wurtzite GaN (P63mc), interstitial Rh, net spin 0 μB at charge +3 and 1 μB at charge +2
functional: r²SCAN + one-dimensional multiphonon theory with HSE06 coupling
remark: the repulsion is overstated; such values missed their lab check badly, and real capture can be far faster
hole capture cross-section σp at 300 K via direct multiphonon emission, defect charge q = +2 before capture: 1.2e-20 cm²

ZnGaInO₄ (#10), pair made of Sn at the Ga position and the H interstitial (Sn_Ga–Hᵢ), with its cations ordered, net spin 1 μB at charge +1 and 0 μB at charge 0, in a metastable form at charge +1
functional: DD-r²SCAN + one-dimensional multiphonon theory with HSE06 coupling
remark: one charge is never the lowest (negative U); the pair isn't bound at some charges; one vibration describes it poorly; other routes probably dominate; such values missed their lab check badly, and real capture can be far faster
hole capture cross-section σp at 300 K via direct multiphonon emission, defect charge q = 0 before capture: 6.3e-18 cm²

monoclinic HfO₂, Rh at the Hf position (RhHf), net spin 0 μB at charge -3 and 1 μB at charge -4, in a metastable form at charge -3
functional: HISS + one-dimensional multiphonon theory with HSE06 coupling
remark: a lower electronic state was found; one charge is never the lowest (negative U); the repulsion is overstated; depends on where the coupling is taken; such values missed their lab check badly, and real capture can be far faster
σn (direct multiphonon, 300 K, q = -3): 2.9e-22 cm²

4H-SiC (P63mc), Re on Si's site, on the hexagonal site of Si, net spin 1 μB at charge 0 and 0 μB at charge -1
functional: HISS + one-dimensional multiphonon theory with HSE06 coupling
remark: such values missed their lab check badly, and real capture can be far faster
σn (direct multiphonon, 300 K, q = 0): 1.9e-17 cm²

beta-Si₃N₄, nitrogen–silicon divacancy (VN–VSi), on the N site with 3 Si neighbours at a mean 1.73 Å, net spin 2 μB at charge +1 and 1 μB at charge 0
functional: HISS + one-dimensional multiphonon theory with HSE06 coupling
remark: the carrier changes its orbital on the way; from an extrapolated curve; such values missed their lab check badly, and real capture can be far faster
hole capture cross-section σp at 300 K via direct multiphonon emission, defect charge q = 0 before capture: 2.9e-15 cm²

diamond cubic Si (#227), pair made of a substitutional Zn atom and the H interstitial (Zn_Si–Hᵢ), net spin 1 μB at charge 0 and 0 μB at charge -1
functional: HISS + one-dimensional multiphonon theory with HSE06 coupling
remark: from an extrapolated curve; other routes probably dominate; such values missed their lab check badly, and real capture can be far faster
σn (direct multiphonon, 300 K, q = 0): 9e-24 cm²

α-quartz SiO₂, pair made of Sn at the Si position and an O-site vacancy (SnSi–VO), net spin 0 μB at charge 0 and 1 μB at charge -1
functional: r²SCAN + one-dimensional multiphonon theory with HSE06 coupling
remark: from an extrapolated curve; such values missed their lab check badly, and real capture can be far faster
σn (direct multiphonon, 300 K, q = 0): 2.6e-15 cm²